{"compound": "Mo3Ge2N2", "space_group": "P-6m2", "method": "r2SCAN", "compression modulus [GPa]": 240}
{"compound": "Cu18O19", "space_group": "P1, triclinic", "method": "r²SCAN+U+rVV10", "formation enthalpy [eV atom⁻¹]": -0.74}
{"compound": "Cu11AgLa12O36", "space_group": "P-1, triclinic", "method": "HSE06", "formation enthalpy [eV atom⁻¹]": -1.96}
{"compound": "Sn16Cd8Mg8P31N(1-10) surface", "space_group": "P1, triclinic", "method": "r2SCAN", "γ_surf [J m-2]": 0.75}
{"compound": "Sr16Ge3As2Te7", "space_group": "P1, triclinic", "method": "HSE06", "calculated smallest valence-to-conduction band separation at the same k-point [eV]": 1.60, "calculated fundamental gap including spin–orbit effects [eV]": 1.53}
{"compound": "ordered W0.875Mo0.125(11-20) surface", "space_group": "R-3m, rhombohedral", "method": "r2SCAN", "γ_surf [J m-2]": 3.46}
{"compound": "BeZnO2", "space_group": "Pmc21, orthorhombic", "method": "r2SCAN", "net spin moment [Bohr magnetons per atom]": 0.00}
{"compound": "Pt8Rh2Si5", "space_group": "I4/mmm, tetragonal", "method": "r2SCAN", "formation enthalpy [eV atom⁻¹]": -0.81}
{"compound": "Ru4SrCsAs4(001) surface", "space_group": "P4/mmm, tetragonal", "system": "a different cut", "method": "PBEsol", "γ_surf [J m-2]": 0.51}
{"compound": "Sr4HfTiGe2O12", "space_group": "P3221", "method": "r2SCAN", "net spin moment [Bohr magnetons per atom]": 0.00}
{"compound": "LiBa2BiSe", "space_group": "P63/mmc", "method": "r²SCAN+rVV10", "net spin moment [Bohr magnetons per atom]": 0.00}
{"compound": "SnRu3", "space_group": "Cmcm, orthorhombic", "method": "LDA", "shear modulus [GPa]": 110, "Young modulus [GPa]": 288}